Simulation summary

DD-PBE0 on HSE06 geometries run on cubic Y2O3 (space group Ia-3, No. 206), point defect Al_Y, charge +2, spin 1, on the Y site with 6 O at a mean 2.28 Å, about C2 symmetry, nucleus: Y with 6 O at 2.22 to 2.48 Å, 2.34 Å from the atom with the most spin, mean of 2 alike finished: net spin within the atom's Voronoi cell = -0.006 electrons
ωB97X-D3(BJ) run on transition state of the gas-phase protolysis Cu(P(CH3)3)Cp + N2H4 → Cu(P(CH3)3)(NH2NH) + CpH, on the singlet surface finished: r_H–C (forming bond) = 1.21 Å, H–C Mayer bond order (forming bond) = 0.70
rev-vdW-DF2 with HSE06 band edges run on ordered AlSb0.5As0.5 (space group P-4m2, No. 115), point defect Y_Al, ordered structure, atoms exchanged with the bulk elements (remark: not checked against measurements) finished: defect formation energy at mid-gap = -0.09 eV, energetically most favorable charge state, Fermi level halfway between VBM and CBM = 0.00 e
HSE06 on r²SCAN geometries run on F-for-OH exchanged (5.4 nm⁻²) reconstructed amorphous Al2O3 with OH, recoil ejection of AlF from the surface, kick along the outward surface normal applied to AlF as a unit, 2 Al-O and 2 Al-F surface bonds, Al 1.39 Å beneath the topmost atom, 1.11 nm² supercell, T = 0 K (remark: not checked against measurements; a learned potential made the glass) finished: unrelaxed removal energy of neutral AlF (all atoms fixed) = 12.84 eV
r²SCAN with a full core hole run on amorphous indium gallium oxide with an atomic In:Ga ratio of 1:1, O atom (neighbours Ga at 1.93 Å (which has 6 O), In at 2.09 Å (5 O), In at 2.12 Å (6 O)), pristine structure from quench run 5, 1 eV line broadening, absolute energy scale set by the measured peak of ZnO (remark: not checked against measurements; a learned potential made the glass) finished: maximum cross-section σ_max of the 1st of 2 O K-edge absorption peaks = 0.84 Mb, absolute height of the 2nd of 2 peaks in the oxygen K-edge absorption spectrum = 0.73 Mb
LDA run on a CuInP2S6-type monolayer of CuAlP2S6, in a form that is antipolar, with alternate rows of cells reversed, on the polar form's lattice (remark: not checked against measurements) finished: energy relative to the polar phase = -83.1 meV per 10-atom cell
harmonic transition-state theory on rev-vdW-DF2 run on reaction MoCp(CO)2(NO)* → Mo(cyclo[CCHCHCHCH])(CO)2(NO)* + H* on Mo(321) precovered with 1.8 (Cp) per nm², supercell area of 1.67 nm² (remark: this method missed its lab check on clean surfaces' barriers; an adsorbed state may be short-lived; may be too fast, as any rise to the separated fragments isn't counted) finished: base-10 logarithm of the forward reaction rate constant in s⁻¹ at 200 °C = 5.1, base-10 logarithm of the forward reaction rate constant in s⁻¹ at 300 °C = 6.4, base-10 logarithm of the forward reaction rate constant in s⁻¹ at 400 °C = 7.4
optB86b-vdW run on vertically stacked bilayer of HfSSe over GaSe (HfSSe ordered Se-Hf-S from below) in AbbA CaB stacking, registry given bottom first, anions in caps, strained to a shared lattice constant a (remark: not checked against measurements) finished: change in electrostatic potential from the bottom vacuum to the top vacuum = 67.4 mV, in-plane rigid-layer mode frequency = 11.4 1/cm, interlayer breathing mode frequency in the rigid-layer approximation = 26.0 1/cm